Simulation summary

PBE predicts that the (10-10) facet of ordered Mg0.5Zn0.5O (R-3m, rhombohedral) (3.5 Å film) has a VBM depth below vacuum of 5.5 eV.
r2SCAN gives TiNiSi4 (P4/mmm) a computed energy band gap of 0.0 eV.
PBEsol gives the (11-20) facet of 3R-CaSi2 (3.8 Å film) an electronic density of states near the Fermi level (within about 0.2 eV) of 0.378 states/eV per atom.
optB86b-vdW gives Ni5Pd3Si2Ge6 (Pm) a computed energy band gap of 0.0 eV.
PET-OMAD-S (machine-learned potential) predicts that the (11-20) surface of CdZnS2 (P3m1) (3.9 Å film) has a surface energy σ of 0.3 J/m2.
PBE predicts that PdNi3Si4 (Pm, monoclinic) has an electronic density of states near the Fermi level (within about 0.4 eV) of 0.299 states/eV per atom, a Voigt–Reuss–Hill shear modulus of 75.28 GPa and a polycrystalline Young's modulus (Hill) of 195.5 GPa.
PBE+D3(BJ) gives MgZnSi2O6 (C2/c, monoclinic) (remark: doubtful: it includes the strain energy of another functional's geometry) a mixing energy relative to MgSiO3 and ZnSiO3 in the C2/c structure of -67.20 meV per atom.
PBEsol predicts that the (11-20) surface of Y2ScInN4 (R-3m) (6.7 Å film) has a mean nearest-neighbour distance of 2.151 Å, a film thickness t from the outermost nuclear positions of 5.049 Å and a minimum distance between any two atoms of 2.054 Å.